Task: estimate the r²SCAN result for AsGa2In4P5 [Cm].
Answer: density 4.736 g/cm³, mean distance to the nearest neighbour 2.435 Å, lattice constant a 7.097 Å, lattice constant b 12.25 Å, lattice constant c 7.097 Å and β of the conventional cell 109.7 °

Q: What does PBEsol give for Fe2Ni2S3TeTl2 [C2] (remark: not the ground state)?
A: The density is 7.585 g/cm³, the mean distance to the nearest neighbour is 2.424 Å, the lattice constant a is 5.294 Å, the lattice constant b is 13.44 Å, the lattice constant c is 5.302 Å and the β of the conventional cell is 90.26 °.

Q: What does PBE give for Ga9InN12Y2 [P1]?
A: The density is 5.742 g/cm³, the mean distance to the nearest neighbour is 1.986 Å, the lattice constant a is 6.326 Å, the lattice constant b is 6.727 Å, the lattice constant c is 8.570 Å and the mean distance from In to its 4 nearest neighbours is 2.146 Å.

Task: estimate the PBEsol result for Ti2HfVGe4Si4 [C222].
Answer: density 6.819 g/cm³, mean distance to the nearest neighbour 2.551 Å, lattice constant a 8.376 Å, lattice constant b 8.671 Å, lattice constant c 4.882 Å and mean distance from V to its 10 nearest neighbours 2.665 Å

Q: What does PBE give for Al3InN8SbY3 [Pm]?
A: The density is 5.051 g/cm³, the mean distance to the nearest neighbour is 2.005 Å, the lattice constant a is 6.167 Å, the lattice constant b is 3.384 Å, the lattice constant c is 10.97 Å and the β of the conventional cell is 90.39 °.

Task: estimate the PBE result for Ni3RuSi8 [Pm-3m].
Answer: density 5.026 g/cm³, mean distance to the nearest neighbour 2.369 Å, lattice constant a 5.494 Å, mean distance from Ni to its 8 nearest neighbours 2.365 Å and mean distance from Ru to its 8 nearest neighbours 2.423 Å

Task: estimate the PBEsol result for Mg2SSeTe2Zn2 [Pm].
Answer: density 4.312 g/cm³, mean distance to the nearest neighbour 2.491 Å, lattice constant a 6.943 Å, lattice constant b 4.155 Å, lattice constant c 7.283 Å and β of the conventional cell 90.36 °

Task: estimate the r²SCAN result for AlCN3Nb2Ta [Pmm2].
Answer: density 8.960 g/cm³, mean distance to the nearest neighbour 2.127 Å, lattice constant a 3.045 Å, lattice constant b 4.362 Å, lattice constant c 6.248 Å and mean distance from Nb to its 6 nearest neighbours 2.185 Å

Q: What does PBEsol give for Ni2Pt4Si3 [Amm2]?
A: The density is 13.42 g/cm³, the mean distance to the nearest neighbour is 2.375 Å, the lattice constant a is 3.425 Å, the lattice constant b is 10.92 Å, the lattice constant c is 6.498 Å and the mean distance from Pt to its 4 nearest neighbours is 2.441 Å.

Q: What does PBEsol give for Si3Sn [P-4m2]?
A: The density is 3.626 g/cm³, the mean distance to the nearest neighbour is 2.433 Å, the mean distance from Si to its 4 nearest neighbours is 2.446 Å and the mean distance from Sn to its 4 nearest neighbours is 2.557 Å.

Q: What does r²SCAN give for MoNbS4 [Pmn2_1]?
A: The density is 4.699 g/cm³, the mean distance to the nearest neighbour is 2.393 Å, the lattice constant a is 3.286 Å, the lattice constant b is 11.13 Å, the lattice constant c is 6.126 Å and the mean distance from Mo to its 6 nearest neighbours is 2.406 Å.

Q: What does PBE give for HfO4V [Pmc2_1]?
A: The density is 4.504 g/cm³, the mean distance to the nearest neighbour is 1.882 Å, the lattice constant a is 3.899 Å, the lattice constant b is 9.194 Å, the lattice constant c is 6.036 Å and the mean distance from Hf to its 5 nearest neighbours is 2.016 Å.

Task: estimate the PBEsol result for LiInW2O6 [Fm-3m].
Answer: density 8.114 g/cm³, mean distance to the nearest neighbour 2.119 Å, lattice constant a 7.826 Å, mean distance from Li to its 3 nearest neighbours 2.767 Å and mean distance from In to its 3 nearest neighbours 2.767 Å

Task: estimate the PBE result for Bi3Cs5Sr2 [I4/mmm].
Answer: density 4.599 g/cm³, mean distance to the nearest neighbour 3.832 Å, lattice constant a 6.091 Å, lattice constant c 28.55 Å and mean distance from Bi to its 4 nearest neighbours 3.706 Å

Q: What does LDA give for AlInN6Sc4 [Cmmm]?
A: The density is 5.208 g/cm³, the mean distance to the nearest neighbour is 2.147 Å, the lattice constant a is 4.422 Å, the lattice constant b is 13.25 Å, the lattice constant c is 4.416 Å and the mean distance from In to its 6 nearest neighbours is 2.237 Å.

Task: estimate the r²SCAN result for Co4Sb4Ti3Zr [P-43m].
Answer: density 7.697 g/cm³, mean distance to the nearest neighbour 2.547 Å, lattice constant a 5.912 Å, mean distance from Ti to its 4 nearest neighbours 2.548 Å and mean distance from Zr to its 4 nearest neighbours 2.597 Å

Q: What does r²SCAN give for BrClH4MnO2 [Cm] (remark: not the ground state)?
A: The density is 2.762 g/cm³, the mean distance to the nearest neighbour is 1.397 Å, the lattice constant a is 7.544 Å, the lattice constant b is 8.778 Å, the lattice constant c is 3.792 Å and the β of the conventional cell is 98.87 °.

Task: estimate the PBEsol result for SnCSi4 [P1].
Answer: density 3.732 g/cm³, mean distance to the nearest neighbour 2.028 Å, lattice constant a 6.389 Å, lattice constant b 6.409 Å, lattice constant c 6.409 Å and mean distance from Sn to its 4 nearest neighbours 2.488 Å

Q: What does PBEsol give for AlHg2In3Se8 [C2]?
A: The density is 6.075 g/cm³, the mean distance to the nearest neighbour is 2.543 Å, the lattice constant a is 8.177 Å, the lattice constant b is 11.47 Å, the lattice constant c is 8.184 Å and the β of the conventional cell is 90.06 °.

Task: estimate the PBE result for InScAlN3 [Cm].
Answer: density 4.659 g/cm³, mean distance to the nearest neighbour 2.000 Å, lattice constant a 12.41 Å, lattice constant b 3.393 Å, lattice constant c 7.945 Å and β of the conventional cell 102.9 °

Task: estimate the PBE result for InMo3 [Fm-3m].
Answer: density 9.863 g/cm³, mean distance to the nearest neighbour 2.803 Å, lattice constant a 6.473 Å, mean distance from Mo to its 8 nearest neighbours 2.803 Å and mean distance from In to its 8 nearest neighbours 2.803 Å

Q: What does LDA give for CoGe4La4Mn7 [R3m]?
A: The density is 7.380 g/cm³, the mean distance to the nearest neighbour is 2.409 Å, the lattice constant a is 8.189 Å, the lattice constant c is 14.99 Å, the mean distance from Co to its 7 nearest neighbours is 2.439 Å and the mean distance from Mn to its 7 nearest neighbours is 2.417 Å.

Task: estimate the PBEsol result for Li7NaO4 [P-43m].
Answer: density 2.115 g/cm³, mean distance to the nearest neighbour 2.021 Å, lattice constant a 4.739 Å, mean distance from Na to its 4 nearest neighbours 2.150 Å and mean distance from Li to its 4 nearest neighbours 2.040 Å

Q: What does r²SCAN give for ClIK2Na2O [I4mm]?
A: The density is 2.515 g/cm³, the mean distance to the nearest neighbour is 2.513 Å, the mean distance from I to its nearest neighbour is 2.925 Å and the mean distance from Cl to its nearest neighbour is 2.853 Å.

Q: What does r²SCAN give for AuPb4Pd [I422]?
A: The density is 12.54 g/cm³, the mean distance to the nearest neighbour is 3.017 Å, the lattice constant a is 7.139 Å, the lattice constant c is 5.883 Å, the mean distance from Pd to its 10 nearest neighbours is 3.032 Å and the mean distance from Au to its 10 nearest neighbours is 3.032 Å.

Task: estimate the PBEsol result for LiAg3H4F8 [R-3m].
Answer: density 4.085 g/cm³, mean distance to the nearest neighbour 1.431 Å, lattice constant a 7.090 Å, lattice constant c 13.63 Å, mean distance from Ag to its 6 nearest neighbours 2.434 Å and mean distance from Li to its 6 nearest neighbours 2.118 Å

Task: estimate the PBEsol result for InO8V2Y [I-4].
Answer: density 5.318 g/cm³, mean distance to the nearest neighbour 1.822 Å, lattice constant a 4.958 Å, lattice constant c 11.02 Å, mean distance from Y to its 8 nearest neighbours 2.332 Å and mean distance from In to its 8 nearest neighbours 2.297 Å

Q: What does PBEsol give for monoclinic AlGaO3 [C2/m]?
A: The density is 4.758 g/cm³, the mean distance to the nearest neighbour is 1.808 Å, the lattice constant a is 12.11 Å, the lattice constant b is 3.000 Å, the lattice constant c is 5.718 Å and the β of the conventional cell is 103.5 °.

Q: What does PBE give for D019 AlMg3?
A: The density is 1.974 g/cm³, the mean distance to the nearest neighbour is 3.046 Å, the lattice constant a is 6.158 Å, the lattice constant c is 5.117 Å and the mean distance from Al to its 12 nearest neighbours is 3.090 Å.

Q: What does PBEsol give for LiSbSeS [Cc]?
A: The density is 4.660 g/cm³, the mean distance to the nearest neighbour is 2.608 Å, the lattice constant a is 7.829 Å, the lattice constant b is 7.816 Å, the lattice constant c is 6.814 Å and the β of the conventional cell is 125.0 °.

Task: estimate the r²SCAN result for Cl6InLiRb2 [R-3m].
Answer: density 3.150 g/cm³, mean distance to the nearest neighbour 2.729 Å, lattice constant a 7.168 Å, lattice constant c 35.92 Å and mean distance from Rb to its 12 nearest neighbours 3.619 Å

Task: estimate the PBEsol result for As4BaCd2O14Sr [P1].
Answer: density 5.178 g/cm³, mean distance to the nearest neighbour 1.834 Å, lattice constant a 5.829 Å, lattice constant b 7.229 Å, lattice constant c 7.627 Å and mean distance from Ba to its 9 nearest neighbours 2.824 Å